Computed values

Crystal & System & Method & Remark & Result \\
\hline
amorphous In-Ga oxide (In:Ga = 1:2) & O atom (bonded to 1 In and 2 Ga; 2.81 Å from the defect) at an O vacancy with one H 2.3 Å away (charge -1; as H on metal; the missing O was bonded to 1 In and 3 Ga; the metals nearest to the vacant site are Ga at 1.6 Å, Ga at 1.7 Å, Ga at 2.3 Å, In at 2.7 Å and Ga at 3.3 Å) & r2SCAN & not checked against measurements; a learned potential made the glass; metals trap two of the electrons, and in HSE06 such forms are almost never as stable as charge +1; without the cell's charged background, about 0.2 eV higher per unit of positive charge; with the core hole its sign may differ & initial-state O 1s binding-energy shift (relative to its element's mean in the defect-free film) 0.42 eV; initial-state O 1s binding-energy shift (relative to the same atom without the defect) 0.27 eV \\
hydrogen interstitial (H_i) in a-In-Si-Zn-O with In:Si:Zn = 3:1:2 & 145-atom supercell, sample 4 & HISS & a learned potential made the glass; the activation energy is too high, to judge by measurements on In-Ga-Zn oxides & long-range migration barrier from the deepest site (charge +1) 1.07 eV \\